InGaZnO4 (amorphous, quench rate = 3 K/ps), Zn atom (bonded to 5 O; 2.87 Å from the defect) at interstitial H (charge -1; as H on metal; nearest metals In at 1.8 Å, Ga at 2.7 Å, Zn at 2.9 Å, Ga at 2.9 Å and In at 2.9 Å)
functional: HSE06 on r2SCAN geometries
remark: such values missed their lab check; a learned potential made the glass; usually not the lowest form at this charge; includes a lasting rearrangement of the glass; the sign means little, as η is near 1
⁶⁷Zn quadrupole coupling constant (C_Q): -18.6 MHz